At the optB86b-vdW level, MgGa2SiN4 in Pmn21 shows a volume of 11.2 Å3/atom.

At the the study of doping limits (r2SCAN, against HSE06's band edges) level, cadmium silicon phosphide in I-42d shows an n-type Fermi-level limit below EC of -0.09 eV and an E_pin(p-type) − E_VBM of -0.07 eV.

At the the study of a defect (r2SCAN, against HSE06's band edges, with one trapped carrier's self-interaction removed) level, Sn on W's site in Zn3WN4 in Pmn21 shows a defect formation energy at mid-gap under the most favorable growth conditions of 3.63 eV and a mid-gap defect formation energy minimised over sites and allowed chemical potentials of 3.63 eV.

According to r2SCAN+U, CaAg2O4 in I41/a has a G of 49 GPa and a modulus of elasticity of 129 GPa.

At the r²SCAN level, K2AuSb in Cmcm shows an enthalpy of formation of -0.62 eV/atom.

According to r²SCAN, Hf16O31(CO) in P1 (no spin) has a D_calc of 10.33 g/cm³ and a cohesive energy (E_coh) of 7.67 eV/atom.

According to r²SCAN, Ba2GeAs2 in P21/c has a theoretical direct band gap of 0.93 eV.

At the r²SCAN level, hafnium titanate in P21212 (remark: without LO-TO splitting) shows an ω_max(Γ) of 800 cm⁻¹.

According to r²SCAN, ScInS3 in I41/amd has a bulk elastic modulus of 58 GPa.

According to r²SCAN, a La3AgN(001) slab in Pnma has an electron work function of 2.37 eV.

According to DD-r2SCANH with spin-orbit coupling, Cs3AcF6 in P21/c has a theoretical band-gap energy of 10.38 eV.

At the r²SCAN level, YCu6Si2 in P4/mmm shows a net magnetic moment μ of 0.00 μB per atom.

At the r²SCAN level, Sr2Bi in I4/mmm shows an enthalpy of formation of -0.94 eV/atom.

According to a hydrogen-like model (on r2SCAN's band mass), interstitial Mg in ilmenite-type ZnGeO3 in R-3 (remark: a hydrogen-like estimate) has an EC − ED of 0.02 eV and a trap depth of the deepest defect level, relative to the nearest band edge of 0.07 eV.

According to r²SCAN, CsC2N5 in C2/c has a volume of 17.3 Å3/atom.

At the r²SCAN level, La3GdO6 in Ia-3 shows a D_calc of 6.27 g/cm³, an energy relative to competing phases of 15 meV atom⁻¹ and a cohesive energy (E_coh) of 6.96 eV/atom.

At the r²SCAN level, V2FeGe in Ama2 shows a maximum on-site magnetic moment of 2.12 Bohr magnetons, a spontaneous magnetization of 0.00 T, an absolute value of the spin polarization at EF of 0.00 % and an E(lowest non-FM order) − E(FM) of -36 meV per magnetic atom.

According to r²SCAN, Zr5Sn3Se in P63/mcm has a bulk elastic modulus of 117 GPa.

At the HSE06 level, chalcopyrite silver aluminum diselenide in I-42d shows an enthalpy of formation of -0.77 eV/atom.

According to r2SCAN, for its lowest face, SmPd3S4 in Pm-3n has a specific surface energy of 0.80 J m-2 and a Φ of 5.06 eV.

According to derived from HSE06, and from the study of self-trapping (r2SCAN, with the carrier's self-interaction removed), with any spin-orbit correction, K2Zn2O3 in P21/c has a theoretical energy gap, corrected for any spin-orbit coupling, minus the depth of the self-trapped hole (STH) state measured from the VBM of 2.34 eV.

According to HSE06, Cu2CdGeSe3S in Cm has a net magnetic moment μ of 0.00 μB per atom.

At the r²SCAN level, a La2Ir2Ga(001) slab in C2/c shows an E_surf of 1.14 J m-2.

At the r²SCAN level, Fe8Al3 in R-3m shows a net magnetic moment μ of 1.77 μB per atom.